## Sr4Ti3O10 (I4/mmm)
r2SCAN meta-GGA results
density: 5.06 g/cm³
energy above competing phases: -1 meV/atom
cohesive energy: 6.32 eV/atom

## Ta3VS6 (P6322)
r2SCAN+rVV10, with independent particles results
film's extinction coefficient k at 365 nm: 1.26
film's refractive index n at 365 nm: 3.05

## monoclinic Fe2(SO4)3
HSE06 hybrid DFT results
calculated band gap: 3.7 eV

## epsilon-VO(PO4) (Cc)
r2SCAN meta-GGA results
lattice thermal conductivity in its best direction at 300 K by the Boltzmann equation in r2SCAN: 9.00 W/(m K)